{"formula": "otherwise uncovered (110) surface of GaAs", "case": "reaction CH3* + H* → CH4(g) (recombinative desorption) at two bonded surface atoms (Ga-CH3 and P-H), 1.35 nm² cell", "xc": "transition-state theory on RPBE//r²SCAN+rVV10", "remark": "r2SCAN+rVV10 missed its lab check on barriers; a higher saddle may lie on the way", "log k (base 10, s⁻¹), 400 °C": 0.1, "log k (base 10, s⁻¹), 550 °C": 2.5, "log k (base 10, s⁻¹), 700 °C": 4.2}
{"formula": "α-cristobalite SiO2(101) with single silanols (one OH per surface Si) at 4.9 per nm²", "case": "reaction O-Fe(iPr-amd)* + HCOOH → O-Fe(O2CH)* + HiPr-amd (co-reactant's ligand exchange; following O-H* + Fe(iPr-amd)2 → O-Fe(iPr-amd)* + HiPr-amd; the grafted Fe is bonded to one O and one OH of the surface; iPr-amd = N,N'-diisopropylacetamidinato), 1.63 nm² cell", "xc": "transition-state theory on rev-vdW-DF2//r²SCAN+rVV10", "remark": "r2SCAN+rVV10 missed its lab check on barriers; a lower path may exist; the products lie above the transition state", "log10 of the rate coefficient in s⁻¹ for crossing the barrier out of the adsorbed state at 100 °C": 11.0, "log10 of the rate coefficient in s⁻¹ for crossing the barrier out of the adsorbed state at 200 °C": 11.5, "log10 of the rate coefficient in s⁻¹ for crossing the barrier out of the adsorbed state at 300 °C": 11.7, "log10 of the rate coefficient in s⁻¹ for crossing the barrier out of the adsorbed state at 400 °C": 11.9}